Simulation summary

| Crystal | Symmetry | Method | Minimum lithium–selenium bond distance d_min [Å] | Minimum scandium–selenium bond distance d_min [Å] | Minimum plutonium–selenium bond distance d_min [Å] |
|---|---|---|---|---|---|
| monoclinic PuSc2Li3Se6 | C2/m, No. 12 | r²SCAN | 2.71 | 2.72 | 2.88 |